Simulation summary

| formula | symmetry | theory | enthalpy of formation [eV atom⁻¹] |
|---|---|---|---|
| BaPdAgGa | R3m | hybrid DFT (HSE06) | -0.53 |